Within r2SCAN, TiVMoCo (space group F-43m) is found to have a mean atomic volume of 13.6 Å³/atom.

Within r2SCAN, Sc2Ru3Sn5 (space group I-43m) is found to have a reflectivity (450 nm) of 49 %, a reflectivity (550 nm) of 52 %, a reflectivity (633 nm) of 47 % and a reflectivity (650 nm) of 48 %.

CuMg14NiO16 (space group P4/mmm) was studied in r2SCAN+U, where its elastic stiffness C11 equals 305 GPa, its elastic stiffness C12 equals 96.6 GPa, its elastic stiffness C13 equals 107 GPa, its elastic stiffness C33 equals 300 GPa, its elastic stiffness C44 equals 145 GPa and its elastic stiffness C66 equals 144 GPa.

Within r2SCAN, CoAuSn4 (space group P4/mmm) is found to have an elastic stiffness C11 of 113 GPa, an elastic stiffness C12 of 63.9 GPa, an elastic stiffness C13 of 60.0 GPa, an elastic stiffness C33 of 123 GPa, an elastic stiffness C44 of 16.7 GPa and an elastic stiffness C66 of 35.0 GPa.

MnH2I2 (space group C2/m) was studied in r2SCAN+U+rVV10, where its magnitude of the H quadrupole coupling constant equals 0.225 MHz, its frequency of the uppermost H NQR line equals 0.169 MHz, its principal EFG component Vzz at the I site equals -4.56 ×10²¹ V/m², its iodine electric field gradient (EFG) asymmetry parameter equals 0.04, its magnitude of the I quadrupole coupling constant equals 75.9 MHz and its frequency of the uppermost I NQR line equals 22.8 MHz.

Tl2TiI4Br2 (space group C2/m) was studied in r2SCAN+rVV10, where its b-axis hole mass mh,b equals 0.51 m_e, its hole mass parallel to the c-axis equals 0.80 m_e and its mh* (⊥ bc plane) equals 11 m_e.

Within r2SCAN+rVV10, the Mössbauer hyperfine parameters of 237Np in K3TlNp2S6 (space group C2/m) is found to have a δ(Np) relative to NpAl2 of -3 mm/s.

Within r2SCAN, Nb6MnSn (space group Pm-3) is found to have a plasma frequency of 2.84 eV, a r.m.s. Fermi speed of 2.47 ×10⁵ m/s, a resistivity–mean free path product (ρλ) of 17.4 ×10⁻¹⁶ Ω m² and a spin polarization of the current of 62 %.

Within r2SCAN, V6CrGe (space group Amm2) is found to have an elastic stiffness C44 of 69.7 GPa, an elastic stiffness C55 of 74.6 GPa and an elastic stiffness C66 of 38.6 GPa.

Eu3RuO7 (space group Cmcm) was studied in r2SCAN, where its ⟨q_Bader⟩(Eu) equals 2.08 e, its ⟨q_Bader⟩(Ru) equals 2.13 e and its ⟨q_Bader⟩(O) equals -1.20 e.

C8H12FeK2N12 (space group R-3) was studied in r2SCAN+rVV10, where its conduction-band effective mass equals 5.80 m_e.

manganostibite (Mn7SbO8(AsO4)) was studied in r2SCAN+U shifted to the HSE06 gap, where its refractive index for 589 nm light polarised parallel to the a-axis equals 2.00, its index of refraction along b at a wavelength of 589 nm equals 2.00 and its refractive index nc at 589 nm equals 1.99. Measurements on Mn7SbO8(AsO4) (Imma) find a refractive index of 1.95 (manganostibite, at 589 nm, single value).

Within r2SCAN, MgNbB4 (space group P6/mmm) is found to have a colour parameter L* of 74, an a* of 3, a colour coordinate b* of 6 and a C* of 7.

Sr2AgZn (space group Fm-3m) was studied in r2SCAN, where its formation energy from the elements equals -0.18 eV atom⁻¹.

Y2NS (space group P63/mmc) was studied in r2SCAN, where its interband ε2 at 0.5 eV equals 0.48, its interband ε2 at 0.75 eV equals 0.11, its interband ε2 at 1 eV equals 1.2, its interband ε2 at 1.25 eV equals 3.8, its interband ε2 at 1.5 eV equals 5.3 and its interband ε2 at 2 eV equals 9.1.

Within r2SCAN shifted to the HSE06 gap, PaPu2O8 (space group P1) is found to have a refractive index extrapolated to infinite wavelength of 2.16, an electronic contribution to the dielectric constant of 4.65, an optical constant n at 589 nm of 2.26, a long-wavelength refractive-index anisotropy of 0.046, a birefringence at 589 nm of 0.054 and a direct optical absorption onset E_onset at 1 μm⁻¹ of 2.51 eV.